Computed values

With r2SCAN+U+rVV10 shifted to the HSE06 gap, we obtain for NaCaCrCl6 [P-31c] a refractive index at long wavelengths of 1.77, an electronic permittivity of 3.13, a refractive index at 589 nm of 1.81, a birefringence at long wavelengths of 0.017, a birefringence at 589 nm of 0.017 and a Abbe number of 28.